MoSeTe (No. 164)
functional: rev-vdW-DF2
hole mass (harmonic mean over directions): 1.261 m_e

Ba₂ZrTiO₆ (No. 25), +1.5% uniaxial strain along [001], other dimensions held
functional: LAK
remark: doubtful
hole mass (harmonic mean over directions): 1.400 m_e

elpasolite (K₂NaAlF₆), +2% biaxial strain in the (111) plane
functional: PBE
remark: doubtful
hole mass (harmonic mean over directions): 4.263 m_e

Be₃ZnO₄ (No. 38), +0.75% uniaxial strain along [010]
functional: PBE
hole mass (harmonic mean over directions): 1.329 m_e
energy relative to the unstrained cell: 0.300 meV/atom
uniaxial stress, positive in tension: 1.714 GPa

MgCdZn₃Se₅ (No. 160)
functional: PBEsol
hole mass (harmonic mean over directions): 0.314 m_e

PdTe₂, atomically thin sheet
functional: optB88-vdW
remark: doubtful
hole mass (harmonic mean over directions): 0.433 m_e

TiSiC2 (R3m), -2% biaxial strain in the (0001) plane
functional: WC
hole mass (harmonic mean over directions): 1.373 m_e

Ba₃Hf₂ZrO₉ (No. 164)
functional: PBE
hole mass (harmonic mean over directions): 1.191 m_e